Within r²SCAN, a neutral Mn monovacancy in Nb$_5$Mn in P4/mmm, #123 (24-atom cell, Nb-rich) is found to have a formation energy of 2.31 eV. Neutral Hf on the Zr site (site 1 of 2) in Hf$_2$Zr$_2$MoC$_5$ in R3m, #160 (30-atom cell) was studied in r²SCAN+SOC (remark: doubtful: the cells may differ in a second way, such as a distortion that only some of them made, so their differences needn't come from the stated change), where its density of states within about 0.4 eV of the Fermi level equals 0.191 states/eV per atom. Within r²SCAN, In substituting for Al (site 4 of 5) in Ga3Al5P2As6 in R3m (1 in 15) is found to have a substitution energy of 0.66 eV. Within AM05, BaCaPtAl in R3m is found to have a density of states within about 0.4 eV of the Fermi level of 0.848 states/eV per atom. Within HSE, the (10$\bar{1}$0) facet of Pd$_5$Zn in P$\bar{6}$2m, #189 (4.1 Å film) is found to have a work function of 4.50 eV. A neutral Na self-interstitial in F6 Na2 Th1 in P-31m, trigonal (27-atom supercell, elemental reference states) was studied in r²SCAN, where its formation energy equals 1.39 eV. The (1 0 0) facet of Ru$_2$Ir$_3$Co$_2$ in C2/m, #12 (13.0 Å film) was studied in PET-OMat-S (machine-learned potential), where its surface energy equals 2.42 J/m². Within r²SCAN, Bi$_4$SO$_3$Te$_2$ in C222, #21 is found to have a density of states within about 0.4 eV of the Fermi level of 0.101 states/eV per atom.